DFT results

crystal & system & method & remark & shortest bond length between an Si atom of the adsorbate and an O atom of the surface [Å] & shortest hydrogen bond donated by surface O-H groups, H···Cl distance [Å] & maximum change in Si–Cl bond length upon adsorption [Å] \\
\hline
amorphous Al$_2$O$_3$ bearing 7.2 OH per nm², with adsorbed SiCl$_4$ & non-dissociative adsorption, θ = 0.90 nm⁻² & r2SCAN+rVV10 & one small patch, and a learned potential made the glass; the surface is metastable, as it has a lower form; a bond of the surface opens & 1.73 & 2.55 & 0.224 \\